Simulation summary

[DFT-r2SCAN] cubic MgZrNi4 (space group F-43m): width of the hyperbolic range of photon energy = 0.00 eV, chroma C* = 6, lightness L* = 78, redness a* = 6, yellowness b* = 1, least plasma energy over polarisations = 2.81 eV
[DFT-r2SCAN] Hf4CN3 (space group R-3m): width of the hyperbolic range of photon energy = 0.00 eV, chroma C* = 46, lightness L* = 92, redness a* = -7, yellowness b* = 45, least plasma energy over polarisations = 6.33 eV
[DFT-r2SCAN] tetragonal LiHg2Cd4Ga (space group I4/mcm): width of the hyperbolic range of photon energy = 0.00 eV, chroma C* = 0.0, lightness L* = 93, redness a* = 0.00, yellowness b* = 0.0, least plasma energy over polarisations = 4.94 eV
[r²SCAN+rVV10] rhombohedral Li2B (space group R3m): width of the hyperbolic range of photon energy = 0.15 eV, chroma C* = 21, lightness L* = 90, redness a* = 2, yellowness b* = 21, least plasma energy over polarisations = 3.04 eV
[DFT-r2SCAN] trigonal Nb3W2S10 (space group P-3m1): width of the hyperbolic range of photon energy = 0.26 eV, chroma C* = 11, lightness L* = 57, redness a* = 4, yellowness b* = -10, least plasma energy over polarisations = 0.04 eV
[r²SCAN+rVV10] LaPrTe2 (space group R-3m): width of the hyperbolic range of photon energy = 0.00 eV, chroma C* = 32, lightness L* = 52, redness a* = 25, yellowness b* = 19, least plasma energy over polarisations = 4.38 eV
[DFT-r2SCAN] tetragonal Li2Ba2GeSbS2 (space group P-4m2): width of the hyperbolic range of photon energy = 1.61 eV, chroma C* = 11, lightness L* = 65, redness a* = 9, yellowness b* = 6, least plasma energy over polarisations = 0.17 eV
[DFT-r2SCAN] rhombohedral Na2Zn9Al8 (space group R-3m): width of the hyperbolic range of photon energy = 0.00 eV, chroma C* = 0.0, lightness L* = 92, redness a* = 0.00, yellowness b* = 0.0, least plasma energy over polarisations = 4.40 eV
[DFT-r2SCAN] rhombohedral Mg3ScTi15N20 (space group R3m): width of the hyperbolic range of photon energy = 0.00 eV, chroma C* = 15, lightness L* = 58, redness a* = -8, yellowness b* = -12, least plasma energy over polarisations = 4.26 eV
[DFT-r2SCAN] hexagonal Sc4O2S3 (space group P63/mmc): width of the hyperbolic range of photon energy = 0.16 eV, chroma C* = 8, lightness L* = 47, redness a* = 6, yellowness b* = 5, least plasma energy over polarisations = 0.43 eV
[DFT-r2SCAN] trigonal Pd2Cu5Be5 (space group P-3m1): width of the hyperbolic range of photon energy = 0.00 eV, chroma C* = 16, lightness L* = 91, redness a* = 3, yellowness b* = 16, least plasma energy over polarisations = 7.85 eV
[DFT-r2SCAN] Ca5Ir3O12 (space group P-62m): width of the hyperbolic range of photon energy = 0.22 eV, chroma C* = 9, lightness L* = 56, redness a* = -9, yellowness b* = 1, share of sunlight that a flat surface absorbs = 81 %
[DFT-r2SCAN] cubic Na12MgZn12In4Ge16 (space group I-43m): width of the hyperbolic range of photon energy = 0.00 eV, chroma C* = 5, lightness L* = 78, redness a* = 5, yellowness b* = 1, least plasma energy over polarisations = 1.89 eV
[r²SCAN+rVV10] tetragonal GeMo2O6 (space group P42/mnm): width of the hyperbolic range of photon energy = 0.00 eV, chroma C* = 9, lightness L* = 48, redness a* = 6, yellowness b* = -6, share of sunlight that a flat surface absorbs = 75 %
[DFT-r2SCAN] tetragonal MgTi2TaN4 (space group P4/mmm): width of the hyperbolic range of photon energy = 0.00 eV, chroma C* = 39, lightness L* = 70, redness a* = 21, yellowness b* = 33, least plasma energy over polarisations = 6.69 eV